amorphous phase of In-Ga-Zn-O with 2:3:1 cation stoichiometry, O atom (bonded to 2 Ga and 1 Zn; 3.71 Å from the defect) at interstitial H (charge -1; as H on metal; nearest metals In at 1.7 Å, Zn at 2.7 Å, Zn at 2.9 Å, Ga at 3.3 Å and Ga at 3.8 Å) | HSE06 on r²SCAN geometries (remark: such values missed their lab check; a learned potential made the glass; usually not the lowest form at this charge; includes a lasting rearrangement of the glass; the sign means little, as η is near 1) | ¹⁷O quadrupolar coupling constant C_Q: 5.57 MHz
stepped Mo(321) with one Mo atom at a depth of 0.7 Å replaced by Pd | r²SCAN+rVV10 on rescaled rev-vdW-DF2 geometries (remark: the same calculation in rev-vdW-DF2 missed its lab check on pure metals) | substitution energy of Pd for Mo relative to bulk Pd and bulk Mo: -0.13 eV | E_seg (vs. equivalent site 4.0 Å deep, negative when this site is preferred): -1.04 eV
CH3CHCHN(CH3)CH3 on (010)-oriented NiSi with a mixed Ni/Si terminating layer (crystal axes chosen so that b < a < c) | detailed balance with unit sticking on optB88-vdW//rev-vdW-DF2 (remark: the same calculation in rev-vdW-DF2 missed its lab check on binding energies) | log10 of the desorption rate constant in s⁻¹ at 200 °C: -0.5 | log10 of the desorption rate constant in s⁻¹ at 300 °C: 3.0 | log10 of the desorption rate constant in s⁻¹ at 400 °C: 5.4
Cl substituting for Si at the coincidence interface of B20 CoSi(001) with TiN(001), Si replaced by a solute atom 0.9 Å from the interface, coverage one solute per 0.77 nm², 4 and 9 surface cells matched, relative rotation 0°, TiN strained -2.4% and -2.4% | r²SCAN (remark: not checked against measurements; an idealized interface, with no sites tried inside the TiN; r2SCAN probably overstates its magnetism; the host has moments that may be an artifact; the interface was relaxed in a higher electronic state; the solute relaxes over 1 Å off that site) | E_seg relative to a substitutional site in bulk CoSi (negative if bound): -2.93 eV